Simulation summary

Q: What does r2SCAN+SOC give for holes in LaAlTe2 (space group Pm) (remark: The undoped crystal's own electrons and holes change the coefficient by 10 μV/K or more up to 10¹⁸ per cm³ at 600 K and up to 10¹⁹ at 900 K, and the second set's often at heavier doping and lower temperature too. Those values hang on the gap, and on giving electrons and holes the same relaxation time. r2SCAN usually makes a gap too narrow. HSE06 gives these bands a gap of 0.56 eV)?
A: The (PF/τ)_max (300 K, abs(S) ≥ 100 μV/K) is 4.3 ×10¹⁰ W/(m K² s), the (PF/τ)_max (600 K, abs(S) ≥ 100 μV/K) is 14 ×10¹⁰ W/(m K² s) and the (PF/τ)_max (900 K, abs(S) ≥ 100 μV/K) is 41 ×10¹⁰ W/(m K² s).

Q: What does r2SCAN+U and HSE06 give for FeGeO6Sb (space group P42nm, no. 102)?
A: The largest longitudinal piezoelectric stress constant is 0.08 C/m², the largest longitudinal piezoelectric modulus d is 0.3 pC/N, the max. shear d coefficient is 0.7 pC/N, the hydrostatic piezoelectric strain coefficient (magnitude) is 0.1 pC/N, the highest longitudinal piezoelectric coefficient g is 2.4 mV m/N and the maximum k_t² is 0.0 %.